When AuS4Ta2 (Imm2) is calculated with r²SCAN, the bandgap calculated with spin–orbit coupling (SOC) is 0.00 eV. We ran HSE on La2YBi3 (P-3m1) and found that its bandgap calculated with spin–orbit coupling (SOC) is 0.00 eV. We ran HSE on Au2Pd8Se (Imm2) and found that its bandgap calculated with spin–orbit coupling (SOC) is 0.00 eV. We ran r²SCAN on AgPdTa3 (I4mm) and found that its bandgap calculated with spin–orbit coupling (SOC) is 0.00 eV. When AgNa2Se4U (P2/m) is calculated with r2SCAN+rVV10, the bandgap calculated with spin–orbit coupling (SOC) is 0.00 eV. When HfP4V6 (P-6m2) is calculated with r²SCAN, the bandgap calculated with spin–orbit coupling (SOC) is 0.00 eV. When Bi2Sn3 (Immm) is calculated with r2SCAN+rVV10, the bandgap calculated with spin–orbit coupling (SOC) is 0.00 eV. When InRhSn (I4/mmm) is calculated with r²SCAN, the bandgap calculated with spin–orbit coupling (SOC) is 0.00 eV.